crystal & space group & functional & result \\
\hline
C12H10Br2O3 & P-1 & r2SCAN+rVV10 shifted to the HSE06 gap & photon energy hν at the 10 per micron onset of direct absorption 4.86 eV \\
C28H46Li2N4 & P-1 & r2SCAN+rVV10 shifted to the HSE06 gap & photon energy hν at the 10 per micron onset of direct absorption 2.29 eV; direct optical absorption coefficient α at λ = 589 nm 0.064 per μm \\
SbI3Cl8 & P-1 & r2SCAN+rVV10 shifted to the HSE06 gap & photon energy hν at the 10 per micron onset of direct absorption 3.37 eV \\
MgZn6V12O24 & P1 & r2SCAN+U shifted to the HSE06 gap & photon energy hν at the 10 per micron onset of direct absorption 1.94 eV; direct optical absorption coefficient α at λ = 589 nm 17 per μm \\
V2CrS6 & P2/c & r2SCAN+rVV10 shifted to the HSE06 gap & photon energy hν at the 10 per micron onset of direct absorption 1.01 eV \\
C28H34CoN4O12 & P-1 & r2SCAN+rVV10 shifted to the HSE06 gap & photon energy hν at the 10 per micron onset of direct absorption 5.51 eV \\
C7H14AgF3O3S4Si & P21 & r2SCAN+rVV10 shifted to the HSE06 gap & photon energy hν at the 10 per micron onset of direct absorption 5.82 eV \\
CrLi4SiO6 & C2 & r2SCAN+U shifted to the HSE06 gap & photon energy hν at the 10 per micron onset of direct absorption 3.71 eV \\
PaRuV2O8 & Cmmm & r2SCAN+U shifted to the HSE06 gap & photon energy hν at the 10 per micron onset of direct absorption 2.09 eV; direct optical absorption coefficient α at λ = 589 nm 13 per μm \\
Cs2V2O9P2 & P-1 & r2SCAN+U shifted to the HSE06 gap & photon energy hν at the 10 per micron onset of direct absorption 5.79 eV \\
Ir2S2BrCl & Pmm2 & r2SCAN+rVV10 shifted to the HSE06 gap & photon energy hν at the 10 per micron onset of direct absorption 1.58 eV; direct optical absorption coefficient α at λ = 589 nm 29 per μm \\
Zr3TeI7 & P3m1 & r2SCAN+rVV10 shifted to the HSE06 gap & photon energy hν at the 10 per micron onset of direct absorption 2.05 eV \\
C10H10Br2Cl4N2O2U & C2/m & r2SCAN shifted to the HSE06 gap+SOC & photon energy hν at the 10 per micron onset of direct absorption 4.47 eV \\
C28H37N3O9 & P1 & r2SCAN+rVV10 shifted to the HSE06 gap & photon energy hν at the 10 per micron onset of direct absorption 4.33 eV \\
BaLi2Sb2 & I4/mmm & r2SCAN+rVV10 shifted to the HSE06 gap & photon energy hν at the 10 per micron onset of direct absorption 1.49 eV \\
TcCsH2Br8 & P-1 & r2SCAN+rVV10 shifted to the HSE06 gap & photon energy hν at the 10 per micron onset of direct absorption 2.48 eV \\